* Sr2TiRuO6 (P4/mmm), at 2 GPa: DFT (PBE) (remark: doubtful) spin polarization near the Fermi level 21.59 %, highest spin moment of any atom 0.369 μ_B
* tetragonal Fe$_{2}$Co$_{2}$N (P4/mmm, no. 123), at a pressure of 10 GPa: DFT (PBE) (remark: doubtful) spin polarization near the Fermi level -39.04 %
* vanadium(IV) sulfide (VS$_{2}$), ultrathin sheet, +2.4% in-plane biaxial strain: DFT (PBEsol) spin polarization near the Fermi level 3.98 %, highest spin moment of any atom 0.390 μ_B
* Cs2AgCoF6 (Fm-3m): DFT (PBE) spin polarization near the Fermi level -69.92 %, highest spin moment of any atom 2.825 μ_B
* rhombohedral As$_{2}$FeAlSe$_{6}$ (R3m, no. 160): DFT (PBEsol) (remark: doubtful) spin polarization near the Fermi level -21.83 %, highest spin moment of any atom 2.378 μ_B
* β-H$_{2}$CoO$_{2}$, (0001) plane strained biaxially by -1.6%: rev-vdW-DF2 spin polarization near the Fermi level -99.88 %, highest spin moment of any atom 2.608 μ_B, ΔE vs. the undeformed cell 1.763 meV atom⁻¹, mean in-plane stress (negative in compression) -2.673 GPa
* trigonal Cu$_{2}$CdSnO$_{4}$ (P$\bar{3}$m1, no. 164), (0001) plane strained biaxially by +1.2%: DFT (PBEsol) spin polarization near the Fermi level -36.25 %, highest spin moment of any atom 0.177 μ_B, ΔE vs. the undeformed cell 1.331 meV atom⁻¹, mean in-plane stress (negative in compression) 1.394 GPa
* tetragonal SrMnSi$_{2}$ (I4/mmm, no. 139), at a pressure of 2 GPa: DFT (PBE) spin polarization near the Fermi level -31.49 %, highest spin moment of any atom 2.148 μ_B
* tetragonal Sr$_{2}$RuNbO$_{6}$ (P4/mmm, no. 123), +2% strain along [110], no Poisson relaxation: PW91 (remark: doubtful) spin polarization near the Fermi level -52.12 %
* cubic nickelous oxide (NiO) (Fm$\bar{3}$m, no. 225), +2.4% (001) biaxial strain, out-of-plane dimension fixed: WC (remark: not the ground state) spin polarization near the Fermi level 3.61 %
* Li2CuO2 (C2/c): DFT-LDA spin polarization near the Fermi level -7.30 %
* orthorhombic HfMoWTiO$_{8}$ (Pmmm, no. 47), (100) plane strained biaxially by -1%: DFT (PBE) spin polarization near the Fermi level 37.57 %, highest spin moment of any atom 1.512 μ_B, ΔE vs. the undeformed cell 2.644 meV atom⁻¹, mean in-plane stress (negative in compression) -3.292 GPa
* orthorhombic RuAg (Cmmm, no. 65): DFT (PBEsol) (remark: doubtful) spin polarization near the Fermi level 3.52 %
* tetragonal MnAgAl$_{4}$ (I4/mmm, no. 139): optB88-vdW (remark: doubtful) spin polarization near the Fermi level 44.37 %
* GdRh (Pm-3m), at 4 GPa: DFT (PBE) spin polarization near the Fermi level -5.42 %, highest spin moment of any atom 6.805 μ_B
* tetragonal K$_{2}$ReF$_{4}$Cl$_{2}$ (P4/mmm, no. 123): vdW-DF-cx spin polarization near the Fermi level -5.88 %, highest spin moment of any atom 2.866 μ_B